Task: estimate the rev-vdW-DF2 result for an adlayer of SiF on Ni-terminated δ-Ni2Si(100) (axes b < a < c) (1.05 nm² cell) (remark: not checked against measurements; the surface itself rearranges).
Answer: Ē_f per adsorbate (θ = 12.4 nm⁻², zero of energy: HF(g), SiH4(g), H2(g)) -1.64 eV and Ē_f per adsorbate (θ = 13.4 nm⁻², zero of energy: HF(g), SiH4(g), H2(g)) -1.54 eV

Q: What does transition-state theory on rev-vdW-DF2//r²SCAN+rVV10 give for the reaction [C5H7O2]* + Ru(cymene)(chd) → [C5H7O2]Ru(cymene)* + chd (Ru(cymene)(chd) = (1,3-cyclohexadiene)(p-cymene)ruthenium) at a full inhibitor layer of acetylacetone (enol) (bound by Hacac → C5H7O2* + ½ H2; 2.5 per nm²), less one molecule per cell, on bare Ru(0001) (1.57 nm² cell, gas at 10 Pa) (remark: not checked against measurements; from a constrained structure, not a true saddle; the true top may be higher; with estimated vibrations)?
A: The common logarithm of the forward reaction rate coefficient (per second, from the adsorbed state) at 250 °C is 1.8.

Task: estimate the PBE0-D3(BJ) result for the gas-phase reaction SiMe(NMe2)3 + HF → SiF(NMe2)3 + CH4 (remark: not checked against measurements; the barrier from the reactants' complex may be much higher).
Answer: ΔH‡ (298 K), one step, relative to separated reactants 142.3 kJ mol⁻¹ and Eyring activation entropy of one step at 298 K and 1 bar, with separated reactants as reference -163 J/(mol K)

Task: estimate the HISS result for F-decorated O vacancy near the interface of amorphous HfO2 on amorphous InGa3Zn2O8 (a-HfO2 side of interface 1, d = 0.2 Å) (remark: one site in one model; shallow levels aren't counted).
Answer: lowest-formation-energy charge state across the whole amorphous InGa3Zn2O8 band gap 1 e

Task: estimate the r²SCAN+rVV10//rev-vdW-DF2 result for the reaction CH3CCHC* → CH2CCHC* + H* on Al/Ir-terminated IrAl(110) (remark: the same calculation in rev-vdW-DF2 missed its lab check).
Answer: intrinsic activation energy of the surface step, from the adsorbed reactant 0.62 eV

Q: What does r²SCAN give for an O atom (bonded to 1 Ga and 2 Zn; 2.65 Å from the defect) at interstitial H (charge -1; as H on metal; nearest metals Zn at 1.7 Å, In at 2.0 Å, Zn at 2.4 Å, Ga at 3.2 Å and In at 3.2 Å) in amorphous InGaZnO_x (In/Ga/Zn molar ratio 4/2/3) (remark: such values missed their lab check; a learned potential made the glass; usually not the lowest form at this charge; the sign means little, as η is near 1)?
A: The NQCC C_Q for ¹⁷O is 4.92 MHz and the asymmetry parameter η of the electric field gradient tensor is 0.96.

Q: What does HSE give for N on O's site in amorphous InGaZnO4 of low density (4.75 g/cm³) (at an O site originally bonded to Ga at 1.82 Å, In at 2.06 Å, In at 2.11 Å) (remark: a learned potential made the glass; not checked against measurements, and a related check on crystals missed; a single hole may be bound too weakly; one site in one model)?
A: The (0/+) donor level below the conduction band is 0.93 eV, the (-/0) acceptor level below the conduction band is 0.40 eV, the (0/+) donor level above the valence band is 1.79 eV and the (-/0) acceptor level above the valence band is 2.31 eV.

Q: What does PBEsol (partly with r²SCAN force constants) + T-matrix and Boltzmann transport give for the S_P defect in zinc-blende aluminum monophosphide (1×10²⁰ cm⁻³ of defects in the +1 charge state, neglecting phonon-carrier scattering) (remark: the same calculation in r2SCAN missed its lab check on dopants that give free carriers; the defect's scattering is probably a little low)?
A: The drop in κ_lat at T = 300 K is 5.3 % and the 300 K thermal resistivity rise due to defects is 0.67 m K/kW.

Q: What does PBEsol ΔSCF on r²SCAN+rVV10 geometries give for a C atom (in C9H17HfN2; bonded to 3 H and N; one of 4 alike) of the adsorbed product of the step O-H* + HfCp(NMe2)3 → O-Hf(C5H5)(NMe2)2* + HNMe2 on (101) surface of α-cristobalite SiO2 with a single-silanol density of 4.9 nm⁻² (at a coverage of 0.61/nm²) (remark: not checked against measurements; the product may have lower forms)?
A: The C 1s core-level shift relative to C bonded to 3 H and one N in gas-phase CpHf(NMe2)3 is 0.34 eV.

Task: estimate the LDA result for Ga-doped wurtzite Al0.75Sc0.25N with Ga on 8.33% of cation sites ((0001) film, εxx = εyy = +2%, single SQS cell (Al32Sc12Ga4N48)) (remark: the same calculation in r2SCAN+rVV10 missed its lab check).
Answer: ε∞ (E ⊥ c) 5.29 and out-of-plane optical dielectric constant (parallel to c) 5.58

Q: What does transition-state theory on rev-vdW-DF2//r²SCAN+rVV10 give for HfCl4 adsorbed on a full inhibitor layer of 3-hexyne (bound by hexyne + H* → C6H11*; 2.5 per nm²) on amorphous HfO2 surface bearing 6.7 OH groups per nm² (1.19 nm² supercell) (remark: not checked against measurements; one patch of a glass that a learned potential made; with estimated vibrations)?
A: The kB T² d ln k_des/dT for molecular desorption at 250 °C is 1.01 eV, the log10 k_des (k_des in s⁻¹) for desorption of the intact molecule at 150 °C is 5.2, the log10 k_des (k_des in s⁻¹) for desorption of the intact molecule at 250 °C is 7.6 and the log10 k_des (k_des in s⁻¹) for desorption of the intact molecule at 350 °C is 9.1.

Q: What does PBE0-D3(BJ) give for the gas-phase reaction cymene → cyclo[C(CH3)CHCHC(CHCH3)CHCH] + CH3 (cymene: p-cymene)?
A: The ΔHr(T = 298 K) is 305.1 kJ mol⁻¹ and the entropy change on reaction at a temperature of 298 K and a pressure of 1 bar is 171 J/(mol K).

Task: estimate the ωB97M-V/SMD//B3LYP-D4 result for the aqueous reaction between Si(OH)3(OB(OH)2) and H3PO4 that yields P(O)(OH)2(OB(OH)2) plus Si(OH)4 (un-ionized molecules at 1 M in pure water, without explicit solvation) (remark: checked against only a few measurements).
Answer: Gibbs free energy change for the reaction at 25 °C 6.8 kJ mol⁻¹ and Eel(products) − Eel(reactants) 6.8 kJ mol⁻¹

Q: What does rev-vdW-DF2 give for Al(N(CH3)2)I2 adsorbed on the aluminum-terminated (110) surface of γ-phase TiAl (remark: some starts fell apart, so it may be short-lived)?
A: The ΔE_ZPE upon adsorption is 0.03 eV, the net Bader charge of the adsorbate is -1.12 e, the ΔΦ (after minus before adsorption) at one adsorbate per 1.37 nm² is 0.17 eV and the highest harmonic wavenumber of the adsorbate is 3005 cm-1.

Task: estimate the scalar-relativistic LDA result for an isolated system of one neutral germanium atom and one neutral indium atom (lowest electronic state found, relative to the separated-atom limit) (remark: not checked against measurements).
Answer: pair interaction energy at an interatomic distance of 2.4 Å -2.632 eV

Q: What does CCSD(T)//ωB97X-D3(BJ) give for the gas-phase dissociation TeMeCl → TeCl + CH3 (remark: not checked against measurements)?
A: The bond dissociation energy at 0 K is 2.21 eV.